Simulation summary

Task: estimate the r2SCAN result for AlGa4N6P [R3].
Answer: computed band-gap energy 2.00 eV

Q: What does HSE06 give for the zirconium molybdenum tungsten oxide ZrMoWO8 [Cm] (+1.5% [010] uniaxial strain, lateral dimensions fixed)?
A: The computed band-gap energy is 4.17 eV.

Q: What does LDA give for Ge2MoSi4V2 [C2] (P = 6 GPa)?
A: The computed band-gap energy is 0.00 eV.

Q: What does HSE06 give for the ruthenium hafnium germanide Ru6HfGe4 [P-6m2]?
A: The computed band-gap energy is 0.00 eV.

Task: estimate the rVV10 result for the palladium zirconium molybdenum selenide PdZrMoSe6 [P3m1].
Answer: computed band-gap energy 0.00 eV

Q: What does evGW@r2SCAN give for CaCoO8S2 [C2/m]?
A: The computed band-gap energy is 7.99 eV.

Q: What does r2SCAN give for La2Ni3 [Cmce] (-1% uniaxial strain along [001])?
A: The computed band-gap energy is 0.00 eV.

Task: estimate the WC result for Ag2BaS3SeSi [Cm].
Answer: computed band-gap energy 0.65 eV